- As6 Ca5 Sn2 in Pbam, calcium diffusion via vacancies, ion charge: 2, path: the easiest: HSE06 on a learned potential's paths migration barrier 0.46 eV
- Na1 Si1 in C2/c, phosphorus-on-silicon substitution (P_Si), Wyckoff site 8f, x = 0.06, y = 0.2, z = 0.69, optimal growth conditions for forming this defect: r²SCAN with HSE06 band edges formation energy with Fermi level at valence band top (charge +1) -0.03 eV, formation energy with Fermi level at valence band top (charge 0) 1.04 eV, formation energy with Fermi level at valence band top (charge -1) 2.54 eV
- Bi6 Mg1 O16 S2 in C2, aluminum-on-magnesium substitution (Al_Mg), at the allowed chemical potentials that minimize its formation energy: r²SCAN with HSE06 band edges formation energy with Fermi level at valence band top (charge +1) -2.12 eV, formation energy with Fermi level at valence band top (charge 0) 1.67 eV, formation energy with Fermi level at valence band top (charge -1) 5.59 eV
- cubic diamond (C), substitutional sodium atom (Na_C): r²SCAN with HSE06 band edges emission width at 300 K (hole capture at charge -1) 0.29 eV
- Ge6 Rh7 Sc4 in Im-3m, neutral rhodium vacancy (V_Rh), 12d (0.25, 0, 0.5), Rh-rich chemical potentials: r²SCAN unrelaxed formation energy 2.28 eV, change of net moment 0.0 μB
- LaIr3 in R-3m: r²SCAN nearest neighbours (Ir–Ir) 2.60 Å, nearest neighbours (La–Ir) 3.11 Å
- As2 Cs1 Se3 in Pnma, phosphorus-on-selenium substitution (P_Se), on the 8d position, fractional coordinates 0.14, 0.01, 0.85: r²SCAN+rVV10 with HSE06 band edges emission width at 300 K (electron capture at charge 0) 0.32 eV
- ZnSi0.375Ge0.625P2 in I-42d, random solid solution: r²SCAN volume 20 Å³ per atom
- Cs3MgH5 in I4/mcm, (110) surface, ending in Cs over 2 H, from the bulk band edges: HSE06 ionization potential 3.6 eV
- perovskite FeTiO3 in Pnma, (100) slab, outermost layer 2 O, subsurface O: r²SCAN+U outer atoms move out from slab middle (O) 0.05 Å
- Cr1 O4 Sc1 in I4_1/amd: r²SCAN magnetisation 0.17 T, spin polarisation at Fermi level 100 %
- PbSb2O6-type CaSb2O6, (0001) slab, outermost layer half a layer of Ca, subsurface 3 O: r²SCAN outer atoms move out from slab middle (Ca) -0.51 Å
- C-type Y2O3, pair made of a silicon-on-yttrium substitution and a germanium-on-yttrium substitution (Si_Y–Ge_Y): r²SCAN metastable transition level above valence band (+2/+1) 3.01 eV, metastable transition level above valence band (+1/0) 2.12 eV, metastable transition level above valence band (0/-1) 4.31 eV, metastable transition level above valence band (-1/-2) 4.04 eV
- GdFe4Al8 in I4/mmm, (101) surface, ending in Al over Al and Fe2Al2: r²SCAN work function 4.2 eV
- Al3 Ir1 in P6_3/mmc, (10-10) slab, outermost layer half a layer of Al, subsurface IrAl2: r²SCAN work function 3.7 eV
- orthorhombic La2TiO5, lanthanum interstitial (La_i): r²SCAN with HSE06 band edges (remark: further charges may be stable) transition level above valence band (+3/+2) 3.82 eV, transition level below conduction band (+3/+2) 1.30 eV, transition level above valence band (+2/+1) 3.95 eV, transition level below conduction band (+2/+1) 1.17 eV